crystal & symmetry & case & method & result \\
\hline
2H-tungsten diselenide & - & +4.5% shear strain between [1-100] and [11-20] & r2SCAN+rVV10 & elastic strain energy 10.46 meV/atom; shear stress σs 3.591 GPa \\
C40 CrSi2 & P6222 & -1.2% uniaxial strain along [0001] & PBEsol & elastic strain energy 2.145 meV/atom; uniaxial stress σ (positive in tension) -4.929 GPa \\